Simulation summary

Task: estimate the r²SCAN+rVV10 result for a neutral N atom on Si's site in strained H:Si(001)-2×1 (ε∥ = −3.0%) (calculated in a cell of 2.22 square nanometers) (remark: this method missed its lab check).
Answer: segregation energy from the ninth atomic layer to the top atomic layer, with that site's H gone to the gas as ½ H2 (negative if favourable) -1.39 eV